First-principles data

HSE predicts that interstitial H near the HfO2/Si(001) interface (0.6 Å inside a-HfO2, from interface 2, the lower Si(001)/a-HfO2 interface, bonded to 1 O in the +1 charge state and to 1 Si in the -1 state) (remark: one site in one model; shallow levels aren't counted) has an equilibrium trap charge state with E_F at E_v of Si of 1 e and a stable defect charge at the n-type limit of the Si gap (E_F = E_CBM) of -1 e.

HSE predicts that interstitial H near the HfSiO4/Si(001) interface (0.1 Å into the Si from interface 2, the lower (001) face of Si against HfSiO4, bonded to 1 O at charge +1, bonded to 1 Si at charge -1) (remark: one site in one model; shallow levels aren't counted; its rebonding leaves an atom further out short of a bond) has an equilibrium trap charge state with E_F at E_v of Si of 1 e and a stable defect charge at the n-type limit of the Si gap (E_F = E_CBM) of -1 e.

HISS predicts that an O vacancy with added 2 H near the interface of Hf0.5Zr0.5O2/SiO2 on Si(001) (0.1 Å into the amorphous SiO2 from interface 2, the first interface of SiO2 with Hf0.5Zr0.5O2) (remark: one site in one model; shallow levels aren't counted) has an equilibrium trap charge state with E_F at E_v of Si of 2 e and a stable defect charge at the n-type limit of the Si gap (E_F = E_CBM) of 0.00 e.